Simulation summary

Within DD-RSH-CAM, the sodium lead mercury chloride Na2PbHg3Cl12 in C2/m is found to have a calculated electronic band gap from the dielectric-dependent range-separated hybrid DD-RSH-CAM of 4.33 eV. Within DD-RSH-CAM, Tl3SbTeS2 in P212121 is found to have a calculated electronic band gap from the dielectric-dependent range-separated hybrid DD-RSH-CAM of 1.34 eV. Within DD-RSH-CAM, CsSbO3 in R-3 (atoms: as cut) is found to have a calculated electronic band gap from the dielectric-dependent range-separated hybrid DD-RSH-CAM of 6.06 eV. Within DD-RSH-CAM, Bi2Zn5Si4F36 in P-3 is found to have a calculated electronic band gap from the dielectric-dependent range-separated hybrid DD-RSH-CAM of 8.83 eV. KAs4O6Cl in P6/mmm was studied in DD-RSH-CAM, where its calculated electronic band gap from the dielectric-dependent range-separated hybrid DD-RSH-CAM equals 5.85 eV. the silver copper aluminum telluride AgCuAl2Te4 in P-4m2 was studied in DD-RSH-CAM, where its calculated electronic band gap from the dielectric-dependent range-separated hybrid DD-RSH-CAM equals 2.01 eV. Pb4Sc16O19F18 in C2 was studied in DD-RSH-CAM, where its calculated electronic band gap from the dielectric-dependent range-separated hybrid DD-RSH-CAM equals 4.59 eV. Within DD-RSH-CAM, ZnNiF6 in P312 is found to have a calculated electronic band gap from the dielectric-dependent range-separated hybrid DD-RSH-CAM of 7.91 eV.